{"formula": "Ca4SiN4", "sg": "P2_1/c, No. 14", "case": "Si self-interstitial (Si_i)", "xc": "DFT-HSE06", "remark": "further charges may be stable", "transition level ε(4+/3+) measured from the VBM [eV]": 0.34, "transition level ε(4+/3+) measured down from the CBM [eV]": 2.13, "transition level ε(3+/2+) measured from the VBM [eV]": 1.40, "transition level ε(3+/2+) measured down from the CBM [eV]": 1.06, "transition level ε(2+/1+) measured from the VBM [eV]": 1.41, "transition level ε(2+/1+) measured down from the CBM [eV]": 1.06}
{"formula": "monoclinic HfO2", "sg": "P2_1/c, No. 14", "case": "La-Mg pair (La_Hf–Mg_Hf)", "xc": "DFT-HSE06", "remark": "the host may rearrange around La_Hf–Mg_Hf(-1)", "metastable transition level ε(1-/2-) measured from the VBM [eV]": 1.92, "metastable transition level ε(1-/2-) measured down from the CBM [eV]": 3.76}
{"formula": "theta-Al2O3", "sg": "C2/m", "case": "Hf on Al's site next to N on O's site", "xc": "DFT-HSE06", "E_b for Hf_Al¹⁺ + N_O¹⁺ ⇌ (Hf_Al-N_O)²⁺ (> 0 is attractive) [eV]": -0.67, "E_b for Hf_Al¹⁺ + N_O⁰ ⇌ (Hf_Al-N_O)¹⁺ (> 0 is attractive) [eV]": -0.16, "E_b for Hf_Al¹⁺ + N_O¹⁻ ⇌ (Hf_Al-N_O)⁰ (> 0 is attractive) [eV]": 0.96, "E_b for Hf_Al⁰ + N_O¹⁻ ⇌ (Hf_Al-N_O)¹⁻ (> 0 is attractive) [eV]": 0.45, "E_b for Hf_Al¹⁻ + N_O¹⁻ ⇌ (Hf_Al-N_O)²⁻ (> 0 is attractive) [eV]": -0.02}
{"formula": "magnesium indium tin arsenide (MgIn2SnAs4)", "sg": "I-42m, No. 121", "case": "Zr substitutional on In (Zr_In)", "xc": "DD-RSH-CAM", "transition level ε(1+/0) measured from the VBM [eV]": 1.04, "donor ionization energy (1+/0) [eV]": 0.00}
{"formula": "zirconium iodide (ZrI3)", "sg": "P6_3/mcm, No. 193", "case": "(11-20) slab, I (out of 3 I) termination above 2 I (out of 3 I) and 2 Zr", "xc": "r2SCAN+rVV10", "E_surf [J/m^2]": 0.14}
{"formula": "La2Mo2O9", "sg": "P1", "xc": "DFT-r2SCAN", "shortest Mo–O distance [Å]": 1.74, "shortest La–O distance [Å]": 2.33}
{"formula": "strontium gallium niobium oxide (Sr2GaNbO6)", "sg": "I4/m, No. 87", "case": "Si substitutional on Ga (Si_Ga)", "xc": "r2SCAN with HSE06 band edges", "remark": "further charges may be stable", "transition level ε(1+/0) measured from the VBM [eV]": 4.21, "donor ionization energy (1+/0) [eV]": 0.75}
{"formula": "scandium tungsten nitride (ScWN3)", "sg": "R3c, No. 161", "case": "H in an interstitial position (H_i), growth conditions most conducive to defect formation", "xc": "r2SCAN with HSE06 band edges", "formation energy with the Fermi level at midgap [eV]": 0.07}
{"formula": "ordered Mg0.5Zn0.5O", "sg": "Pmc2_1, No. 26", "case": "N substitutional on O (N_O), at (0, 0.16, 0.62), Wyckoff 2a", "xc": "DFT-HSE06", "0–0 transition energy for hole capture starting from charge state -1 [eV]": 2.34, "reorganization energy for hole capture by the q = -1 defect [eV]": 0.85, "average vibrational quantum for hole capture by a center of charge -1 [meV]": 58, "lower bound to the Huang-Rhys S factor for hole capture at a centre in charge state -1": 14.6, "crossing-point barrier for nonradiative multiphonon hole capture by the center in charge state -1 [eV]": 0.65, "PL peak position for radiative hole capture by the -1 charge state [eV]": 1.49}
{"formula": "manganese chloride (MnCl2)", "sg": "R-3m, No. 166", "xc": "r2SCAN+U+rVV10", "exfoliation energy per unit area [meV Å⁻²]": 12.4, "per-atom exfoliation energy [meV atom⁻¹]": 49, "monolayer ionization energy [eV]": 7.32, "depth of the monolayer conduction band minimum below the vacuum level [eV]": 3.39}
{"formula": "CrNdOSe2(20-1) surface", "sg": "C2/m, No. 12", "case": "Se termination above Nd", "xc": "DFT-r2SCAN", "work function Φ [eV]": 4.49}
{"formula": "Ru2B3", "sg": "P63/mmc", "case": "(10-11) surface, ending in B over B and RuB", "xc": "DFT-r2SCAN", "work function Φ [eV]": 5.37}
{"formula": "AgMgSn2Te4", "sg": "P2/m", "case": "(001) surface, ending in half a plane of AgSn over Te", "xc": "r2SCAN+rVV10", "outward displacement of the outermost Ag atoms relative to the slab centre [Å]": -2.19, "outward displacement of the outermost Sn atoms relative to the slab centre [Å]": -0.08}
{"formula": "GeAsTe3(0001) surface", "sg": "P-31m, No. 162", "case": "3 Te termination above Ge", "xc": "r2SCAN+rVV10", "E_cleav [meV Å⁻²]": 19.1, "directionally averaged tensile surface stress [N/m]": 0.2}
{"formula": "delafossite InAgO2", "case": "Ag vacancy hopping, ion charge: 1, path: the easiest", "xc": "HSE06 on a learned potential's paths", "migration energy [eV]": 0.52}
{"formula": "HfBiSbO6(10-10) surface", "sg": "P-31c, No. 163", "case": "a half-occupied layer of Bi2O4 termination above HfSb, from the bulk band edges", "xc": "DFT-r2SCAN", "E_vac − E_CBM [eV]": 3.34}
{"formula": "magnesium phosphide (MgP2)", "sg": "P4_32_12, No. 96", "case": "Ge substitutional on P (Ge_P), Wyckoff site 8b, x = 0.2, y = 0.72, z = 0.44", "xc": "r2SCAN with HSE06 band edges", "unpaired-electron count n_unp at a net charge of +1": 0.00, "unpaired-electron count n_unp at a net charge of 0": 1, "unpaired-electron count n_unp at a net charge of -1": 0.00}
{"formula": "SnSe2O6", "sg": "P2_1/c, No. 14", "case": "O vacancy (V_O), 4e site (0.28, 0.16, 0.2)", "xc": "r2SCAN with HSE06 band edges", "transition level ε(2+/1+) measured from the VBM [eV]": 1.75, "transition level ε(2+/1+) measured down from the CBM [eV]": 3.20, "transition level ε(1+/0) measured from the VBM [eV]": 2.09, "donor ionization energy (1+/0) [eV]": 2.86, "acceptor ionization energy (0/1-) [eV]": 3.83, "transition level ε(0/1-) measured down from the CBM [eV]": 1.12}
{"formula": "indium gallium zinc oxide (InGaZnO4)", "sg": "P2/m, No. 10", "case": "Zn-vacancy pair (Zn_Ga–V_O), ordered alloy structure", "xc": "PBE0", "E_b for Zn_Ga¹⁻ + V_O²⁺ ⇌ (Zn_Ga-V_O)¹⁺ (> 0 is attractive) [eV]": 1.05, "E_b for Zn_Ga¹⁻ + V_O⁰ ⇌ (Zn_Ga-V_O)¹⁻ (> 0 is attractive) [eV]": 0.23}
{"formula": "lithium molybdenum oxide (Li2MoO4)", "sg": "R-3, No. 148", "case": "(11-20) slab, O termination above 2 O, from the bulk band edges", "xc": "DFT-r2SCAN", "E_vac − E_CBM [eV]": 3.81}
{"formula": "HfGe2O6", "sg": "C2/c, No. 15", "case": "hole self-trapping", "xc": "DFT-r2SCAN", "stabilisation energy of the self-trapped state [eV]": 0.87, "height of the level above the top of the valence band [eV]": 2.86, "strain energy of the distorted lattice [eV]": 1.99, "hopping barrier [eV]": 0.31}
{"formula": "InZnPS", "sg": "R3m, No. 160", "case": "In vacancy (V_In), growth conditions most conducive to defect formation", "xc": "r2SCAN with HSE06 band edges", "remark": "further charges may be stable", "formation energy with the Fermi level at midgap [eV]": 2.20}
{"formula": "chalcopyrite MgSiP2", "case": "P self-interstitial (P_i), growth conditions most conducive to defect formation", "xc": "r2SCAN with HSE06 band edges", "formation energy with the Fermi level at midgap [eV]": 2.54}
{"formula": "hexagonal Laves phase Fe2Hf(10-11) surface", "case": "a half-occupied layer of Fe termination above 2 Fe", "xc": "DFT-r2SCAN", "outward displacement of the outermost Fe atoms relative to the slab centre [Å]": -0.19}
{"formula": "CsEuS2", "sg": "R-3m", "case": "(10-14) surface, ending in S over CsEu", "xc": "r2SCAN+rVV10", "directionally averaged tensile surface stress [N/m]": 0.5}
{"formula": "GeS2", "sg": "P4_2/nmc, No. 137", "case": "Ge vacancy (V_Ge), growth conditions most conducive to defect formation", "xc": "r2SCAN+rVV10 with HSE06 band edges", "defect formation energy of the +2 charge state for E_F at the valence band edge [eV]": 1.85, "defect formation energy of the +1 charge state for E_F at the valence band edge [eV]": 1.65, "defect formation energy of the 0 charge state for E_F at the valence band edge [eV]": 2.05, "defect formation energy of the -1 charge state for E_F at the valence band edge [eV]": 3.45, "defect formation energy of the -2 charge state for E_F at the valence band edge [eV]": 5.01, "defect formation energy of the -3 charge state for E_F at the valence band edge [eV]": 7.80}
{"formula": "bixbyite In2O3", "sg": "Ia-3", "case": "V on In's site, site 24d at 0.28 0 0.25", "xc": "r2SCAN with HSE06 band edges", "remark": "further charges may be stable", "FWHM at 300 K of the luminescence from hole capture by a centre of charge +1 [eV]": 0.53}
{"formula": "α-quartz SiO2", "sg": "P3_221, No. 154", "case": "Hf-F pair (Hf_Si–F_i)", "xc": "DFT-r2SCAN", "remark": "the host may rearrange around Hf_Si–F_i(0); Hf_Si–F_i can rearrange into a lower defect", "acceptor ionization energy (0/1-) [eV]": 1.16}
{"formula": "Ti2Al0.5Ga0.5C", "sg": "P63/mmc", "case": "random alloy", "xc": "DFT-r2SCAN", "enthalpy of formation [eV/atom]": -0.82}
{"formula": "BaSr4O5", "sg": "C2/m", "case": "(31-2) surface, ending in BaSr4O5 over BaSr4O5", "xc": "DFT-r2SCAN", "E_surf [J/m^2]": 0.55}
{"formula": "Th2Pd2In intermetallic", "sg": "P4/mbm, No. 127", "case": "(100) slab, a half-occupied layer of In termination above Pd", "xc": "DFT-r2SCAN", "work function Φ [eV]": 3.97}
{"formula": "calcium tin oxide (Ca2SnO4)", "sg": "Pbam, No. 55", "case": "(110) slab, Ca termination above O", "xc": "DFT-r2SCAN", "E_surf [J/m^2]": 1.46}